DFT results

amorphous SiO2 with 4.1 OH/nm², reaction Mo(CO)6 → Mo(CO)5* + CO at a full inhibitor layer of trimethoxy(propyl)silane (bound by Si(nPr)(OMe)3 + H* → SiC5H13O2* + CH4O; 2.8 per nm²), less one molecule per cell,, cell footprint 1.45 nm² / rev-vdW-DF2//r²SCAN+rVV10 (remark: not checked against measurements; one patch of a glass that a learned potential made; the slab has a lower form) / TS energy relative to separated reactants 0.68 eV / transition-state energy relative to the adsorbed state 1.25 eV / ΔETS = ETS(with inhibitor) − ETS(without inhibitor), best site on each surface 0.16 eV / reaction energy with the products still adsorbed, referenced to the separated reactants 0.33 eV / ΔE, separated reactants → separated products 0.34 eV